First-principles data

r²SCAN run on ordered BeS0.5Te0.5 in Pmc21 finished: hole mass (harmonic mean over directions) = 0.439 m_e
r²SCAN run on LaYAl2O6 in Imm2, external pressure of 9 GPa (remark: doubtful) finished: hole mass (harmonic mean over directions) = 1.053 m_e
rev-vdW-DF2 run on As2S7 in P-1 (remark: doubtful) finished: hole mass (harmonic mean over directions) = 1.073 m_e
TASK run on ordered MgSe0.125Te0.875 in Fmm2, ε_biax = -1.5% in the (100) plane finished: hole mass (harmonic mean over directions) = 0.603 m_e
TASK run on CrO in P42/mmc (remark: doubtful) finished: hole mass (harmonic mean over directions) = 3.075 m_e
mBJ run on SrAuO2 in C2/m finished: hole mass (harmonic mean over directions) = 0.930 m_e
optB86b-vdW run on C18H8B2N4O4 in P-1, external pressure of 1 GPa (remark: doubtful) finished: hole mass (harmonic mean over directions) = 0.996 m_e
DFT-LDA run on epsilon-TeI4 (remark: doubtful) finished: hole mass (harmonic mean over directions) = 1.866 m_e
r²SCAN run on Cs2SrSnGeTe4 in Cm, lattice fixed to that of Cs2SrSnGeSe4 finished: hole mass (harmonic mean over directions) = 0.430 m_e
vdW-DF2 run on CSe2 in Pa-3, external pressure of 3 GPa finished: hole mass (harmonic mean over directions) = 0.901 m_e
MS2 run on ZnAl4As4S in R3m finished: hole mass (harmonic mean over directions) = 0.361 m_e
r²SCAN run on ordered Mg0.5Zn0.5Se in I-42d finished: hole mass (harmonic mean over directions) = 0.419 m_e
r²SCAN run on ordered CdS0.75Se0.25 in Pm finished: hole mass (harmonic mean over directions) = 0.380 m_e
SCAN run on PbCO3 in Pmmn (remark: doubtful) finished: hole mass (harmonic mean over directions) = 2.652 m_e
DFT-LDA run on BeTe in F-43m, +1.6% biaxial strain in the (111) plane finished: hole mass (harmonic mean over directions) = 0.291 m_e
PBEsol+D3(BJ) run on Sr4PBiS in I4mm, external pressure of 2 GPa finished: hole mass (harmonic mean over directions) = 0.420 m_e